GeN4SiZn2 (space group P21, no. 4), at T = 300 K; r2SCAN; cubic forces at classical thermal displacements percent of harmonic 13; four phonon percent of heat carrying phonons scattering 3; tunnelling percent of conductivity 0.00
NiO3Sn (space group R-3, no. 148), at T = 600 K; r2SCAN+U; cubic forces at classical thermal displacements percent of harmonic 20; four phonon percent of heat carrying phonons scattering 8; tunnelling percent of conductivity 7